Hf₃RhCu₂, (110) slab, approx. thickness: 9 Å, orientation: {110} (parent cubic basis), substitution: Au for outermost Cu by HSE06 => calculated band gap 0.00 eV
(100) ScPd₆Ga₂ surface (C2/m), slab thickness = 7.6 Å by vdW-DF-cx => calculated band gap 0.00 eV
Ba₂SnP₂ (P2₁/c) by rMS-RPBEl => calculated band gap 0.55 eV
(112̄0) CdInPS surface (R3m), slab thickness = 6.2 Å by HSE03 => calculated band gap 2.02 eV